Simulation summary

- oxygen vacancy near the a-HfO₂/a-InGaZnO₄ interface, 5.1 Å from interface 1 in a-InGaZnO₄, coordinated by 2 Ga, 1 In and 1 Zn: HISS (remark: one site in one model; shallow levels aren't counted; the defect moves or rebonds away from this site; a lower structure may be missing) stable charge across the gap of amorphous InGaZnO4 2 e
- oxygen vacancy with incorporated chlorine near the interface between amorphous SiO₂ and the amorphous InGaZnO₄ beneath it, 1.6 Å from interface 1 on the amorphous SiO₂ side: HISS (remark: one site in one model; shallow levels aren't counted; includes a wider rearrangement of the stack) stable charge across the gap of amorphous InGaZnO4 1 e
- an O vacancy with added F near the interface of amorphous Al2O3 on amorphous InGaZnO4, 2.0 Å into the amorphous Al2O3 from interface 2: HSE (remark: one site in one model; shallow levels aren't counted) stable charge across the gap of amorphous InGaZnO4 1 e